Simulation summary

Ru (space group No. 194), atomic Si_ads on the (0001) face, unreconstructed vicinal (01-19) surface with alternating A and B steps, mean terrace width 10.5 Å, Si at the close-packed B step (triangular microfacet), bound to 1 step-edge, 1 terrace and 2 step-foot Ru atoms, one Si per 8.1 Å of step length
functional: DFT-PBEsol
remark: not checked against measurements; on a coarse k-mesh; may be a saddle
site energy referenced to the most favourable position at the step: 0.38 eV

amorphous SiO2 surface with 4.1 OH groups per square nanometer, reaction O-H* + O-Ta(NtBu)(NMe2)2* → (O)2Ta(NtBu)(NMe2)* + HNMe2 (later ligand exchange; following O-H* + Ta(NtBu)(NMe2)3 → O-Ta(NtBu)(NMe2)2* + HNMe2; the grafted Ta is bonded to one O of the surface), periodic cell with a 1.45 nm² cross section
functional: r2SCAN+rVV10
remark: may be largely strain; one patch of a glass that a learned potential made
top of the slab's occupied states referenced to vacuum after the step once any gaseous product has left: -5.97 eV
slab ε_LUMO referenced to the vacuum level (after the step, any evolved gas removed): -1.63 eV
outward dipole of the supercell after the reaction and removal of any gaseous by-product, minus that of the pre-reaction surface: -0.23 e Å

amorphous In-Ga mixed oxide with a molar In-to-Ga ratio of 1:1, H atom (neighbours In at 1.78 Å (which has 4 O); nearest O at 2.85 and 2.88 Å) at an O vacancy holding one H (charge -1; as H on metal; the missing O was bonded to 2 In and 2 Ga; nearest metals Ga at 2.3 Å, In at 2.3 Å, Ga at 2.5 Å, In at 2.7 Å and Ga at 2.8 Å)
functional: HSE06 on r2SCAN geometries
remark: such values missed their lab check, which had only other elements; a learned potential made the glass; it may ionize in a larger cell; metals trap two of the electrons, and in HSE06 such forms are almost never as stable as charge +1
C_Q(²H): 0.055 MHz
η_Q: 0.07

B3-type ZnO:In with cation-site occupancies of 8.33% In and 4.17% compensating vacancies, 0 GPa, Zn42In4O48 quasirandom supercell, single configuration
functional: DFT (LDA)
remark: not checked against measurements
lattice parameter a: 4.507 Å

the transition state of the gas-phase protolysis Al(CH3)(NH2)2 + NH3 → Al(NH2)3 + CH4, singlet path
functional: ωB97X-D3(BJ)
imaginary-mode wavenumber (magnitude): 1481 cm-1
d(Al–H) of the additional bond between the reactants: 1.81 Å
Mayer bond order (MBO) of the additional Al–H bond linking the reactants: 0.17
Hirshfeld group charge Q of the atoms originating from the first reactant: -0.04 e

polar orthorhombic (Pca21) Hf0.5Zr0.5O2 with Ga on 12.5% of the cation sites and compensating vacancies on 3.12% of the O sites, (001) film, equibiaxial strain -2%, one SQS realization (Hf14Zr14Ga4O62), lowest unconstrained path found for polarization switching in 32 f.u.
functional: DFT-r2SCAN
remark: not checked against measurements; may be too low
energy barrier to polarisation reversal, ΔE_b: 38.4 meV per formula unit

surface reaction CHCHCCH(ads) + O(ads) → CHCCHC(ads) + OH(ads) on Rh(100)
functional: harmonic transition-state theory on RPBE//rev-vdW-DF2
200 °C forward rate constant per site at unit coverages, log10(k/s⁻¹): 1.2
300 °C forward rate constant per site at unit coverages, log10(k/s⁻¹): 3.2
400 °C forward rate constant per site at unit coverages, log10(k/s⁻¹): 4.7
log10 of the reverse reaction rate per site in s⁻¹ at unit coverages and 300 °C: 3.0

amorphous mixed oxide of indium, gallium and zinc in the atomic proportions 2:1:1, O atom (bonded to 2 In and 1 Ga; 3.33 Å from the defect) at an O vacancy holding one H (charge -1; as H on metal; the missing O was bonded to 1 In, 1 Ga and 1 Zn; nearest metals Ga at 1.5 Å, In at 1.8 Å, Zn at 2.1 Å, In at 3.6 Å and In at 3.6 Å)
functional: HSE06 on r2SCAN geometries
remark: such values missed their lab check; a learned potential made the glass; it may ionize in a larger cell; metals trap two of the electrons, and in HSE06 such forms are almost never as stable as charge +1
¹⁷O QCC (C_Q): 4.52 MHz

amorphous In-Ga mixed oxide with a molar In-to-Ga ratio of 1:2, In atom (bonded to 5 O; 3.91 Å from the defect) at an O vacancy (charge +2; the missing O was bonded to 2 In and 2 Ga; nearest metals Ga at 2.3 Å, In at 2.4 Å, Ga at 2.4 Å, In at 2.4 Å and Ga at 3.3 Å)
functional: DFT-r2SCAN
remark: such values missed their lab check, which had only other elements; a learned potential made the glass
nuclear quadrupole interaction constant C_Q(¹¹⁵In): -233 MHz
η_Q: 0.54

Cl diffusion along the coincidence interface of Mo(110) with bcc Ta(110), 9:8 surface cells in registry, relative rotation 19.5°, tantalum strained by 1.1% and 1.1%
functional: RPBE
remark: the same calculation in r2SCAN missed its lab check; an idealized interface; an atom of the conductor has entered the other material
substitutional chlorine energy relative to the most stable chlorine state there: 0.00 eV

cubic Y2O3 (space group No. 206), Hf_Y-F_O pair, charge -1, spin 1/2, on the Y site with 6 O at a mean 2.28 Å, about C1 symmetry, nucleus: Hf with 5 O at 2.05 to 2.43 Å, part of the defect, 3.96 Å from the atom with the most spin
functional: DFT-HSE06
remark: hardly checked against measurements for such a metal; the isotropic part lacks core polarization
A_iso(¹⁷⁷Hf): 0.55 MHz
dipolar ¹⁷⁷Hf hyperfine coupling constant T (A∥ = a_iso + 2T): 0.18 MHz

gaseous c-C3F6, name: hexafluorocyclopropane
functional: binary-encounter-Bethe (BEB) theory on G0W0 levels//ωB97X-D3(BJ)
remark: not checked against measurements
peak position of the electron-impact ionization cross section: 116 eV

bilayer of H-MoSeTe (Te-Mo-Se from the bottom) on H-MoSeTe (Se-Mo-Te from the bottom) sliding from AbA BaB to AbA CbC stacking, sites labeled bottom to top, uppercase for anions and lowercase for cations
functional: DFT (LDA)
remark: not checked against measurements
cell parameter a (kept at the isolated-layer value): 3.355 Å
sliding barrier E_b from the AbA BaB state: 65.50 meV per unit cell
sliding energy barrier per unit area from AbA BaB stacking: 6.719 meV Å⁻²
sliding energy barrier from AbA CbC stacking: 0.27 meV per unit cell
maximum shear stress along the interlayer sliding path out of AbA BaB: 1203 MPa

InGaZnO4 (space group No. 10), vanadium on the Ga site, Ga and Zn ordered in rows, charge 0, spin 1, about Cs symmetry, nucleus: Ga with 5 O at 1.87 to 2.15 Å, 3.09 Å from the atom with the most spin
functional: DFT-HSE06
remark: the isotropic part lacks core polarization
smallest-magnitude principal value of the ⁶⁹Ga hyperfine tensor: 46.2 MHz
middle principal value of A(⁶⁹Ga) by magnitude: 46.3 MHz
principal value of A(⁶⁹Ga) with the greatest magnitude: 49.8 MHz

the aqueous oxidation of the Ge-H bond of GeH2(SiH3)-H (a cluster model of SiGe) by H2O2 with HCl, 3 further explicit waters, etchant at 1 mol/L, its parts already together, one-step oxidation
functional: ωB97M-V/SMD//B3LYP-D4
remark: this method missed its lab check; probably too high, as this functional overestimates saddles with a long O-O bond
electronic energy of the transition state relative to the separated reactants (Ge-O forms, H-O forms, Ge-H breaks and O-O breaks): 94.4 kJ/mol

Sb3/Al(111), most favorable lying-down configuration
functional: r2SCAN+rVV10
shortest intracluster Sb–Sb distance: 3.11 Å
shortest bond length to surface Al: 2.69 Å
Hirshfeld-partitioned net spin moment on the supported cluster: 0.0 Bohr magnetons
cluster–support adhesion energy, E_adh (gas-phase cluster fixed in the adsorbed geometry as reference, positive for binding): 6.89 eV

bare anatase TiO2(101), C atom (bonded to 3 H and Ga; one of 3 alike) of intact adsorbed GaMe3, coverage 0.86 per nm²
functional: r2SCAN ΔSCF on r2SCAN+rVV10 geometries
remark: its lab check passed, but had no case like this
C 1s BE (vs. E_vac of the adsorbate-free surface, one-point calibration to experiment): 288.33 eV

[Ge(C2H3NO2)(OH)4]2− in water, octahedral, singlet, ligand bound by 1 O on N and 1 carbonyl O; ligand, in any protonation state: acetohydroxamate
functional: B3LYP-D4/C-PCM with no outer waters
maximum harmonic vibrational wavenumber: 3819 cm-1

the reaction SiF2N(CH3)2* → N(CH3)2* + SiF2* on Mo/Si-terminated tetragonal MoSi2(110)
functional: RPBE//rev-vdW-DF2
energy barrier for the surface reaction from the adsorbed initial state: 0.98 eV

normal spinel MgAl2O4, Ru_Al
functional: DFT-HSE06
spectral width of the emission at T = 300 K (e⁻ capture, initial q = +1): 0.73 eV

bare Pt(111) substrate, ordered monolayer of the amine C18H39N (R-NH2 → RNH2*, R = octadecyl)
functional: BEEF-vdW on rev-vdW-DF2 geometries
remark: this kind of calculation missed its lab check
most stable coverage by energy per molecule (among 3.75, 4.28 and 5): 3.75 molecules/nm²

gas-phase dissociation SiF2(OtBu) → SiF2 + OtBu
functional: CCSD(T)//ωB97X-D3(BJ)
remark: not checked against measurements
bond dissociation energy at 0 K: 2.99 eV

near-interface Mg_In in an a-HfO2/a-In3GaZn2O8 stack, layer: amorphous In3GaZn2O8, distance from interface 2: 1.1 Å, bonded atoms: 6 O
functional: TASK
remark: one site in one model; involves a charge at which the stack's own anions bond to each other; not converged with the cell's size; the same calculation in HSE06 missed its lab check
effective correlation energy U_eff at charge state 0: -0.49 eV

gaseous GaMe2(nPr), name: dimethyl(propyl)gallium
functional: binary-encounter-Bethe (BEB) theory on G0W0 levels//ωB97X-D3(BJ)
remark: not checked against measurements
peak position of the electron-impact ionization cross section: 72 eV